{"compound": "Ag2 Ca1 Cl6 Na2", "space_group": "C2/m, No. 12", "method": "r²SCAN+rVV10", "average Na Bader charge [e]": 0.88, "average Ag Bader charge [e]": 0.62, "average Ca Bader charge [e]": 1.59, "average Cl Bader charge [e]": -0.76}
{"compound": "Al1 Ge2 Y2", "space_group": "P4/mbm, No. 127", "method": "DFT (r2SCAN)", "imaginary dielectric function ε_2 (interband only) at 0.5 eV": 43, "imaginary dielectric function ε_2 (interband only) at 0.75 eV": 25, "imaginary dielectric function ε_2 (interband only) at 1 eV": 18, "imaginary dielectric function ε_2 (interband only) at 1.25 eV": 19, "imaginary dielectric function ε_2 (interband only) at 1.5 eV": 20, "imaginary dielectric function ε_2 (interband only) at 2 eV": 26}
{"compound": "EuC2O2N2", "space_group": "R3c", "method": "DFT (r2SCAN)", "⟨V_Bader⟩(Eu) [Å3]": 19.1, "⟨V_Bader⟩(C) [Å3]": 4.0, "⟨V_Bader⟩(O) [Å3]": 14.8, "⟨V_Bader⟩(N) [Å3]": 13.4}
{"compound": "Ca3 Na2 O6 Pu1", "space_group": "C2/m, No. 12", "method": "r²SCAN shifted to the HSE06 gap", "n_∞": 1.82, "electronic dielectric constant": 3.30, "n(589 nm)": 1.84, "long-wavelength Δn": 0.071, "Δn at 589 nm": 0.080, "Abbe number": 41}
{"compound": "Bi1 Br1 Ca1 O2", "space_group": "P2_1/m, No. 11", "method": "DFT (r2SCAN)", "m_h* (6° from c) [m_e]": 1.3, "b-axis hole effective mass [m_e]": 1.8, "effective mass of holes at 6° to the bc-plane normal [m_e]": 1.8}
{"compound": "Mn1 Rh2", "space_group": "Pnma, No. 62", "method": "DFT (r2SCAN)", "calculated band gap [eV]": 0.00}
{"compound": "Li6 P4 W1", "space_group": "P6_3mc, No. 186", "method": "DFT (r2SCAN)", "convex hull distance ΔE_hull [meV atom⁻¹]": 9, "cohesive energy [eV per atom]": 3.50, "density ρ [g/cm³]": 2.99, "formation energy E_f calculated with spin–orbit coupling (SOC) [eV per atom]": -0.681}
{"compound": "CuMgIn2Te4", "space_group": "I-42m", "method": "r²SCAN+rVV10", "number of electrons in occupied 3d states per Cu atom": 9.8, "centroid of the occupied Cu 3d PDOS (E_F = 0) [eV]": -3.16, "number of electrons in occupied 5s states per In atom": 1.3, "centroid of the occupied In 5s PDOS (E_F = 0) [eV]": -6.37, "number of electrons in occupied 5p states per In atom": 1.6, "number of electrons in occupied 5s states per Te atom": 1.8}